Q: What does GGA-PBEsol give for trigonal Al2BaHg2Sc [P-3m1]?
A: The C33 is 84.79 GPa, the C44 is 29.03 GPa, the isotropic Poisson ratio (VRH) is 0.241, the aggregate compressional wave velocity VP is 3.830 km s⁻¹, the transverse sound velocity vt of the polycrystalline aggregate is 2.237 km s⁻¹ and the elastic-constant Debye temperature TD is 254.6 K.

Task: estimate the PET-OMAD-S (machine-learned potential) result for trigonal Ba2Cu [P-3m1].
Answer: E_form 0.1 eV per atom

Task: estimate the SevenNet-0+D3(BJ) (machine-learned potential) result for AlIn3O4Cl4 [Fmm2].
Answer: bulk modulus 32 GPa

Q: What does GGA-PBEsol give for monoclinic ordered SrGaAlTe0.5S3.5 [Cm]?
A: The lowest optical-branch frequency at the BZ center (negative for an imaginary mode) is 48.58 cm^-1, the mean high-frequency relative permittivity is 5.530 and the mean long-wavelength refractive index is 2.352.

Q: What does HSE give for Mn2CoPt9 [P-3m1] (remark: not the ground state)?
A: The calculated energy gap is 0.0 eV.

Task: estimate the PET-OMAD-S+D3(BJ) (machine-learned potential) result for monoclinic ordered MgSn0.5Ge0.5N2 [Pc].
Answer: bulk modulus 145 GPa

Task: estimate the r²SCAN result for D022 Al3Nb [I4/mmm] (-0.8% biaxial strain in the (110) plane).
Answer: strain perpendicular to the (110) plane 0.209 %

Q: What does r²SCAN give for trigonal Se4Te2W3 [P-3m1]?
A: The density of states N(E) averaged over approximately EF ± 0.2 eV is 0.281 states/eV per atom.

Q: What does SOGGA give for cubic AsBa2LaO6 [Fm-3m]?
A: The effective mass of electrons is 0.53 mₑ.

Task: estimate the SevenNet-0 (machine-learned potential) result for Hf2Nb2CN3 [P4/mmm].
Answer: bulk modulus 284 GPa

Q: What does HSE give for cubic Li3Tl [Fm-3m] (at 1.5 GPa)?
A: The calculated energy gap is 0.0 eV.

Task: estimate the HSE result for tetragonal GeTi2 [I4/mcm].
Answer: density of states N(E) averaged over approximately EF ± 0.2 eV 0.331 states/eV per atom